Compound & Space group & Functional & Conduction-band effective mass [m_0] \\
\hline
magnesium sulfide & P63mc & r2SCAN+D3(BJ)-ATM & 0.28 \\